First-principles data

1. Si₀.₅Ge₀.₅(100)-p(2×2) (clean, asymmetric-dimer model), O atom (in C5MoO5; bonded to C; one of 5 alike) of reacted Mo(CO)6 (split into C5MoO5 (on Ge and Si) and CO (on Si)), areal coverage of 0.82 per square nanometer: r²SCAN+rVV10 (remark: one random arrangement of the alloy; other products may be lower) internuclear distance of the oxygen-carbon bond 1.15 Å, perpendicular height above the outermost heavy atom of the adsorbate-free substrate 1.9 Å
2. cubic diamond (C), oxygen–boron complex (OC–BC), q = -2, point group C1: HSE06 at r²SCAN's lattice oxygen–carbon bond distance in the defect center 1.339 Å, boron–oxygen bond distance in the defect center 1.441 Å
3. 4H-SiC, oxygen–scandium complex (Oᵢ–Sc(Si)), +1 charge state in 4H, slightly distorted from Cs to C1 symmetry: r²SCAN (remark: the ground state's spin is unsure) oxygen–carbon bond distance in the defect center 1.371 Å, net integrated spin magnetization 2 μB